First-principles data

compound  space group  method  n_b  index of refraction (polarization at polar angle 4° from z, azimuth 180° from x)  index of refraction (polarization at polar angle 86° from z, azimuth 0° from x)
ordered In₀.₁₂₅Ga₀.₈₇₅N  Cm  r²SCAN  2.375  2.376  2.410